Simulation summary

compound  space group  system  functional  remark  result
CdZnO$_{2}$  R3m  neutral Zn self-interstitial (Zn$_{i}$), pure-element reservoirs, 28-atom supercell  r2SCAN meta-GGA  -  formation enthalpy 1.11 eV
ScInO$_{3}$  R$\bar{3}$  -  r2SCAN+rVV10  -  V/N 12.1 Å3/atom
InB$_{5}$N$_{6}$  Cm  C at the N position (C$_{N}$) (site 4 of 4), dopant: C, 5.56%  HSE06@PBE  -  computed energy separation between the highest filled and lowest empty states 1.423 eV; net spin magnetisation per cell 1 μB; highest spin magnetic moment among all atomic sites 0.197 μB
Ti$_{8}$N$_{5}$  P$\bar{4}$m2  neutral vacancy on the Ti sublattice (V$_{Ti}$) (site 3 of 4), 26-atom host supercell, Ti-rich regime  r2SCAN meta-GGA  -  formation enthalpy 4.17 eV
Ge$_{2}$Bi$_{2}$Se$_{2}$Te$_{3}$  Cm  -  DFT (PBEsol)  -  lattice parameter a 13.27 Å; lattice constant b 5.941 Å; unit-cell edge length c 9.414 Å; calculated density 6.931 g/cm^3; mean nearest-neighbor separation 2.764 Å; lattice parameter β (conventional cell) 134.5 °
SrPbCl$_{4}$  R$\bar{3}$m  -  DFT (PBEsol)  -  computed direct band gap 4.030 eV
PbSnSe$_{2}$  R$\bar{3}$m  Bi at the Pb position (Bi$_{Pb}$), sublattice concentration 1/7  r2SCAN meta-GGA  -  computed energy separation between the highest filled and lowest empty states 0.000 eV
(110) AgNiCuAl surface  P4mm  thickness t = 6.2 Å  PET-OMat-S (machine-learned potential)  -  surface energy 1.29 J m⁻²
pyrite-type RhTe$_{2}$  -  As at the Te position (As$_{Te}$), sublattice concentration 1/16  AM05  doubtful: it includes the strain energy of another functional's geometry  substitution energy -0.04 eV
2H-WTe2  P63/mmc  sheet, 3 layers  DFT (PBE)  -  EA 3.67 eV
alpha-Ta2C  P-3m1  -  DFT (PBEsol)  -  DOS near E$_{F}$ (about ±0.2 eV) 0.237 states/eV per atom; mean Fermi velocity ⟨v$_{F}$⟩ 4.186 10⁵ m/s
vaesite (NiS$_{2}$)  -  (110) surface, thickness t = 7.8 Å  DFT (PBEsol)  -  DOS near E$_{F}$ (about ±0.2 eV) 0.689 states/eV per atom
(110) Fe$_{2}$PtPd surface  Pmmm  thickness t = 6.5 Å  DFT-LDA  -  work function φ 5.33 eV
In$_{3}$AsSb$_{2}$  P$\bar{3}$m1  Se at the As position (Se$_{As}$), sublattice concentration 1/4  WC  doubtful  DOS near E$_{F}$ (about ±0.4 eV) 0.455 states/eV per atom
Ge3Si3SeN7  P1  middle pair  DFT (PBEsol)  -  E(pair) − E(isolated defects) -2.659 eV
In$_{2}$PSb  P3m1  -  DFT (PBE)  -  lattice parameter a 4.439 Å; unit-cell edge length c 7.332 Å; calculated density 5.075 g/cm^3; mean nearest-neighbor separation 2.661 Å; average nearest-neighbor distance around P (CN = 4) 2.651 Å